First-principles data

| compound | space group | system | method | remark | result |
|---|---|---|---|---|---|
| α-cristobalite SiO2(101) with 4.9 single silanols per nm² | - | O atom (in Cl4HOSi2; bonded to H and Si; accepting an H bond from O, donating an H bond to O) of the adsorbed product of the step O-Si(SiCl3)Cl2* + H2O → O-Si(SiCl3)Cl(OH)* + HCl (earlier: Si2Cl6 binds at O-H and loses Cl as HCl; SiCl3 = trichlorosilyl), coverage 0.61 per nm² | r2SCAN ΔSCF on r2SCAN+rVV10 geometries | not checked against measurements; the product may have lower forms | O 1s BE shift from O with 2 bonded H neighbors in H2O vapor -1.42 eV; O 1s BE shift, initial-state part (reference: O bonded to 2 H in gas-phase H2O) 1.00 eV; O 1s final-state shift (screening part only) vs. O bonded to 2 H in H2O(g) -2.42 eV |
| low-density a-InGaZnO4 (ρ = 5.53 g/cm³) | - | O atom (neighbours Ga at 1.81 Å (which has 4 O), Zn at 1.92 Å (4 O), In at 2.17 Å (4 O); 3.32 Å from the defect) at an O vacancy (charge 0; the missing O was bonded to 2 In and 1 Ga; nearest metals In at 1.5 Å, Ga at 1.7 Å, In at 2.5 Å, Zn at 3.2 Å and In at 3.5 Å) | LAK ΔSCF on r2SCAN geometries | not checked against measurements; a learned potential made the glass | ΔE_B(O 1s) with respect to the pristine-film O average 0.19 eV |
| amorphous Ga2O3 (a-Ga2O3) | - | O atom (neighbours Ga at 1.85 Å (which has 5 O), Ga at 1.88 Å (4 O), Ga at 1.90 Å (4 O); 2.42 Å from the defect) at an O vacancy holding one H (charge -1; as H on metal; the missing O was bonded to 4 Ga; nearest metals Ga at 1.9 Å, Ga at 2.1 Å, Ga at 2.2 Å, Ga at 2.3 Å and Ga at 3.2 Å) | r2SCAN ΔSCF | not checked against measurements; a learned potential made the glass; metals trap two of the electrons, and in HSE06 such forms are almost never as stable as charge +1; without the cell's charged background, about 0.2 eV higher per unit of positive charge | ΔE_B(O 1s) with respect to the pristine-film O average 0.50 eV |
| pristine Ru(0001) | - | O atom (bonded to C and Si, and to Ru of the surface) of intact adsorbed SiMe3(OMe), coverage 0.99 × 10¹⁴ cm⁻² | PBEsol ΔSCF on r2SCAN+rVV10 geometries | not checked against measurements | core-level O 1s binding-energy shift (relative to O bonded to C and Si in gaseous SiMe3(OMe), after adding the adsorbate-free surface's work function) 0.03 eV |
| amorphous phase of In-Ga-Zn-O with 1:3:6 cation stoichiometry | - | O atom (neighbours Ga at 1.82 Å (which has 4 O), Zn at 1.98 Å (4 O), Zn at 2.16 Å (4 O), Zn at 2.19 Å (5 O); 2.8 Å from the defect) at an O vacancy holding one H (charge +1; as H on metal; the missing O was bonded to 2 Ga and 2 Zn; nearest metals Ga at 1.9 Å, Zn at 2.1 Å, Zn at 2.5 Å, Ga at 3.0 Å and Zn at 3.1 Å) | LAK ΔSCF on r2SCAN geometries | not checked against measurements; a learned potential made the glass; without the cell's charged background, about 0.2 eV higher per unit of positive charge | ΔE_B(O 1s) with respect to the pristine-film O average -0.24 eV |
| ordered Hf0.5Zr0.5O2 | Pc, no. 7 | Hf-site Pt (Pt_Hf), polar orthorhombic phase, Hf and Zr in alternate (001) planes, charge -2, atom: O with 2 Zr at 2.06 to 2.10 Å and 1 Hf at 2.14 Å, 2.9 Å from the defect | PBEsol ΔSCF on r2SCAN geometries | such values missed their lab check | O 1s binding energy shift with respect to the corresponding site in the pristine bulk -1.00 eV; ΔE_B(O 1s) relative to the perfect-crystal O site average -0.78 eV |
| amorphous In2O3 (a-In2O3) | - | O atom (of a hydroxyl; neighbours In at 2.18 Å (which has 5 O), In at 2.20 Å (6 O), In at 2.25 Å (5 O); H at 0.972 Å; 0.97 Å from the defect) at interstitial H (charge +1; as a hydroxyl; nearest metals In at 2.6 Å, In at 2.6 Å, In at 2.7 Å, In at 3.1 Å and In at 3.3 Å) | LAK ΔSCF on r2SCAN geometries | a learned potential made the glass; without the cell's charged background, about 0.2 eV higher per unit of positive charge | ΔE_B(O 1s) with respect to the pristine-film O average 2.23 eV |
| relaxed Si0.25Ge0.75(001) capped with SiO2 | - | O atom (bonded to 2 Si at 1.61 Å with an angle of 131°; 5.0 Å into the amorphous SiO2 from the interface) in a stack | HSE06 ΔSCF | atoms' shifts narrowly missed their lab check; one small model of the interface; the alloy is an ordered stand-in | O 1s core-electron binding energy shift (ΔCEBE), with the a-SiO2 interior average set to zero -0.04 eV |